First-principles data

| Crystal | Space group | System | Functional | Calculated band-gap energy [eV] |
|---|---|---|---|---|
| W4Pd | Fmmm | - | HSE03 | 0.00 |
| Zr4TiHfN6 | P3m1 | - | LDA+SOC | 0.00 |
| potassium nitrite (KNO2) | Imm2 | - | DFT (LDA) | 2.30 |
| Rb2NaGaI4 | P2/m | at 1 gigapascals | B3LYP | 4.25 |